{"formula": "orthorhombic ZnInNS", "sg": "Pca2_1", "xc": "r²SCAN", "E_f [eV atom⁻¹]": -0.51}
{"formula": "rhombohedral CaThB2N4", "sg": "R32", "xc": "r²SCAN", "E_f [eV atom⁻¹]": -1.51}
{"formula": "monoclinic CaCo2O4", "sg": "P2_1/m", "xc": "r²SCAN", "E_f [eV atom⁻¹]": -1.95}
{"formula": "tetragonal Ca4Pb3Sn", "sg": "P4/mmm", "xc": "GGA-PBEsol", "E_f [eV atom⁻¹]": -0.60}